[HISS] LuSbO4 [I4_1/a, No. 88] (remark: doubtful: the cell is unstable against strain in DFT): elastic modulus C44 = 42.65 GPa, ν_VRH = 0.357, polycrystalline P-wave velocity = 5.229 km/s, polycrystalline shear wave velocity = 2.465 km/s, Debye temperature from elastic constants = 361.1 K
[SevenNet-l3i5 (machine-learned potential)] Au6Ag [P4/mmm, No. 123]: elastic modulus C44 = 27.13 GPa, ν_VRH = 0.420, polycrystalline P-wave velocity = 2.981 km/s, polycrystalline shear wave velocity = 1.110 km/s, Debye temperature from elastic constants = 139.0 K